Simulation summary

| compound | space group | method | theoretical energy gap [eV] | experiment |
|---|---|---|---|---|
| RuSbTe | P2_1 | HSE06 hybrid DFT | 1.4 | RuSbTe (P21/c): band gap = 0.5 eV (thermal gap, from data above 500 K, resistivity vs temperature) |
| Rb2SbBrCl6 | P-1 | HSE06 hybrid DFT | 1.5 | - |
| iron(III) selenate (Fe2(SeO4)3) | R-3 | r2SCAN+U | 2.8 | - |
| IrRh3Sr2As4 | P-4m2 | HSE06 hybrid DFT | 0.0 | - |
| UOBr2 | Cm | HSE06 hybrid DFT | 2.5 | - |
| C2H6N3O4PS | Cc | HSE06 hybrid DFT | 4.9 | - |
| Ba3LaLuS6 | R-3c | HSE06 hybrid DFT | 3.1 | - |
| YBaTe2F | P4/mmm | HSE06 hybrid DFT | 1.5 | - |
| Mg(IO3)2·4H2O | P21/c | HSE06 hybrid DFT | 5.7 | - |
| Mn2PuCeAs2O2 | P4mm | HSE06 hybrid DFT | 1.4 | - |
| Nb3Hf2P2 | C2/m | r2SCAN meta-GGA | 0.0 | - |
| TiMg3SrN4 | I4_1/a | HSE06 hybrid DFT | 3.6 | - |